Computed values

Sc<sub>2</sub>Se<sub>3</sub> (scandium(III) selenide) [P-3m1]
functional: r2SCAN+rVV10 shifted to the HSE06 gap
refractive index perpendicular to the c axis at 589 nm: 3.16
refractive index for 589 nm light polarised parallel to the c-axis: 2.79

CaGdCuS<sub>3</sub> [Cmcm]
functional: r2SCAN shifted to the HSE06 gap
refractive index in the long-wavelength limit: 2.48
optical dielectric constant: 6.17
refractive index at 589 nm: 2.65
birefringence Δn at long wavelengths: 0.081
birefringence at 589 nm: 0.088
direct absorption onset at α = 1 μm⁻¹: 2.73 eV

Ba<sub>2</sub>CrO<sub>4</sub> [P2<sub>1</sub>/m]
functional: r2SCAN+U
energy above hull (E<sub>hull</sub>): 76 meV per atom
ρ: 5.40 g cm⁻³

La2InAl3 [Fmmm]
functional: r²SCAN
mean interband ε″ (800–2500 nm): 17

SrZrCu4Al2 [P-6m2]
functional: r²SCAN
lightness in the CIE L*a*b* color space: 77
a* value: -1
b* (CIELAB color): 0.00
CIELAB chroma: 1

SrMgPd2Si2 [P-3m1]
functional: r²SCAN
avg. Bader vol. (Sr): 19.8 Å³
avg. Bader vol. (Mg): 5.4 Å³
avg. Bader vol. (Pd): 24.2 Å³
avg. Bader vol. (Si): 21.4 Å³

La5In2Ga [Pbam]
functional: r²SCAN
K<sub>0</sub>: 43 GPa

TlAgPuBr5 [C2/c]
functional: r2SCAN+U
energy above hull (E<sub>hull</sub>): 44 meV per atom
ρ: 5.55 g cm⁻³

K<sub>3</sub>LuV<sub>2</sub>O<sub>8</sub> [P2<sub>1</sub>/m]
functional: r2SCAN+SOC
energy separation of the spin-split valence bands: 0.00 meV
linear-in-k valence-band spin-splitting parameter: 0.00 eV Å
spin splitting Δ<sub>CB</sub>: 0.00 meV
conduction-band spin-splitting coefficient α: 0.00 eV Å

LiClO<sub>4</sub>·H<sub>2</sub>O [C2/c]
functional: r²SCAN
electron effective mass: 0.67 mₑ

Sb<sub>2</sub>S<sub>3</sub> (antimony trisulfide) [P2<sub>1</sub>/c]
functional: r2SCAN+rVV10 shifted to the HSE06 gap
refractive index n<sub>b</sub> at 589 nm: 3.05
refractive index at 589 nm for light polarized almost perpendicular to the bc plane: 3.24
principal index of refraction at λ = 589 nm with vibration direction 4° from c: 3.41
observed: Sb2S3 (amorphous): refractive index 3.148 (at 633 nm, ellipsometry)

PdCl3 [C2/c]
functional: r²SCAN
electron effective mass: 0.97 mₑ

La<sub>2</sub>Y<sub>7</sub> [P-31m]
functional: r²SCAN
elastic modulus c<sub>11</sub>: 68.8 GPa
elastic modulus c<sub>12</sub>: 16.0 GPa
elastic modulus c<sub>13</sub>: 16.0 GPa
elastic modulus c<sub>33</sub>: 71.3 GPa
elastic modulus c<sub>44</sub>: 20.0 GPa
elastic modulus c<sub>15</sub>: 11.8 GPa

V<sub>4</sub>Cr<sub>3</sub>Ni [Pmmm]
functional: r²SCAN
C<sub>abs</sub>/V of a small sphere in water (400–700 nm): 7.7 μm²/μm³
C<sub>abs</sub>/V of a small sphere in water (700–1350 nm): 4.7 μm²/μm³

MoCoSr2O6 [P2_1/c, no. 14]
functional: r2SCAN+U
hole mass 23° off the bc-plane normal: 4.4 mₑ
m<sub>h</sub>* along b: 6.7 mₑ
effective hole mass 4° away from the [10−1] direction: 30 mₑ

NaLi2AsS4 [I-42m]
functional: r²SCAN
avg. Bader vol. (Na): 10.4 Å³
avg. Bader vol. (Li): 3.8 Å³
avg. Bader vol. (As): 13.9 Å³
avg. Bader vol. (S): 34.1 Å³

Na<sub>2</sub>AcInS<sub>4</sub> [Imma]
functional: r²SCAN
shortest In–S bond length: 2.69 angstrom
shortest Na–S bond length: 2.83 angstrom
shortest Ac–S bond length: 2.94 angstrom

TaPd9Al2 [P4/mmm]
functional: r²SCAN
shortest Pd–Al bond length: 2.68 angstrom
shortest Pd–Pd distance: 2.74 angstrom
shortest Ta–Pd bond length: 2.74 angstrom

C<sub>9</sub>H<sub>18</sub>N<sub>4</sub>O<sub>5</sub> [P2<sub>1</sub>]
functional: HSE
calculated direct gap E<sub>g</sub>^dir: 5.29 eV
calculated E<sub>g</sub> (with SOC): 5.03 eV

Ba<sub>4</sub>PdCu<sub>3</sub> [Pmm2]
functional: r²SCAN
ε′(633 nm): -3.9
ε″(633 nm): 11

CaNi<sub>2</sub>Ge [P6<sub>3</sub>/mmc]
functional: r²SCAN
width of the photon-energy range with hyperbolic dispersion: 0.68 eV
mean interband ε″ (800–2500 nm): 9.4

PdV<sub>2</sub>S<sub>6</sub> [C2/m]
functional: r2SCAN+rVV10
elastic modulus c<sub>46</sub>: -2.5 GPa

ZnNi2SbO6 [R3]
functional: r2SCAN+U
density of states at the Fermi level with spin-orbit coupling: 0.03 per eV per atom

Mg<sub>4</sub>Ag<sub>5</sub>Ga<sub>2</sub> [P2/m]
functional: r²SCAN
imaginary part of the dielectric constant due to interband transitions at 0.5 eV: 165
imaginary part of the dielectric constant due to interband transitions at 0.75 eV: 97
imaginary part of the dielectric constant due to interband transitions at 1 eV: 49
imaginary part of the dielectric constant due to interband transitions at 1.25 eV: 34
imaginary part of the dielectric constant due to interband transitions at 1.5 eV: 25
imaginary part of the dielectric constant due to interband transitions at 2 eV: 24

Sr<sub>2</sub>CoFeO<sub>6</sub> [I4/mmm]
functional: r2SCAN+U
mean Bader charge on strontium atoms: 1.64 e
mean Bader charge on cobalt atoms: 1.75 e
mean Bader charge on iron atoms: 1.96 e
mean Bader charge on oxygen atoms: -1.16 e

BaAu<sub>4</sub>Ge<sub>2</sub> [C2/m]
functional: r²SCAN
elastic modulus c<sub>11</sub>: 101 GPa
elastic modulus c<sub>12</sub>: 69.2 GPa
elastic modulus c<sub>13</sub>: 66.0 GPa
elastic modulus c<sub>22</sub>: 87.4 GPa
elastic modulus c<sub>23</sub>: 52.1 GPa
elastic modulus c<sub>33</sub>: 95.7 GPa

MnHClF<sub>2</sub> [P2<sub>1</sub>/m]
functional: r2SCAN+U+rVV10 shifted to the HSE06 gap
direct absorption onset at α = 1 μm⁻¹: 6.05 eV
calculated onset energy in excess of the band gap E<sub>g</sub>: 0.28 eV
direct absorption onset at α = 10 μm⁻¹: 6.30 eV
direct absorption coefficient at 589 nm: 0.00 per μm
ideal PCE at 0.5 μm absorber thickness (direct transitions only): 0.0 %

NdMgSi<sub>2</sub> [I4<sub>1</sub>/amd]
functional: r²SCAN
ħω_p: 3.11 eV
root-mean-square Fermi velocity: 6.14 ×10⁵ m/s
product of resistivity and mean free path: 33.5 ×10⁻¹⁶ Ω m²
smallest principal plasma frequency: 2.01 eV
largest intraband plasma frequency: 3.54 eV
product of resistivity and electron mean free path along the most favourable axis: 27.4 ×10⁻¹⁶ Ω m²

HfTaCo2Ir2Zn2 [P-4m2]
functional: r²SCAN
shortest Ir–Zn bond length: 2.62 angstrom
shortest Ta–Ir bond length: 2.62 angstrom
shortest Co–Zn bond length: 2.63 angstrom
shortest Ta–Co bond length: 2.63 angstrom
shortest Hf–Co bond length: 2.68 angstrom

DyV<sub>6</sub>Sn<sub>6</sub> [P6/mmm]
functional: r²SCAN
unscreened free-electron (Drude) plasma energy: 2.04 eV
lowest principal unscreened plasma frequency: 1.75 eV
energy of the lowest-lying plasmon: 16.82 eV
absorptance averaged over the solar spectrum in the opaque limit: 47 %
visible light transmittance of a 10 nm film: 30 %
width of the photon-energy range with hyperbolic dispersion: 0.00 eV

Cs3RbH4 [I4/mmm]
functional: r2SCAN+rVV10
DOS effective mass m<sub>d</sub>* of the conduction band: 0.83 mₑ
CB effective density of states at 300 K: 1.9e+19 cm⁻³
energy separation between the two lowest conduction bands: 0.33 eV
effective hole mass: 0.84 mₑ
m<sub>h</sub>* (DOS): 1.3 mₑ
N<sub>v</sub> at 300 K: 3.7e+19 cm⁻³

Ba<sub>7</sub>AuBi<sub>2</sub>O<sub>2</sub> [I4/mmm]
functional: r2SCAN+rVV10
bismuth electric field gradient (V<sub>zz</sub>): -11.4 ×10²¹ V/m²
bismuth electric field gradient (EFG) asymmetry parameter: 0.09
absolute value of eQV_zz/h at the bismuth nucleus: 117 MHz
highest nuclear quadrupole resonance frequency of bismuth: 19.4 MHz
oxygen electric field gradient (V<sub>zz</sub>): 2.46 ×10²¹ V/m²
oxygen electric field gradient (EFG) asymmetry parameter: 0.06